First-principles data

tetragonal Ba2Ni3PdP8 (P-4m2, No. 115) by HISS+SOC (remark: doubtful: the cell and its end members may not have kept one structure) -> excess enthalpy over a mechanical mixture of I4/mmm BaPd2P4 and I4/mmm BaNi2P4 9.674 meV per atom